amorphous InGaZnO4, O atom (bonded to 1 Ga and 3 Zn; 3.15 Å from the defect) at an O vacancy (charge 0; the missing O was bonded to 3 In and 1 Zn; nearest metals In at 1.7 Å, Zn at 1.7 Å, In at 2.3 Å, In at 2.6 Å and Ga at 3.6 Å) by DFT (r2SCAN) (remark: such values missed their lab check; a learned potential made the glass) => NQCC C_Q for ¹⁷O -2.84 MHz, asymmetry ηQ of the quadrupole coupling tensor 0.57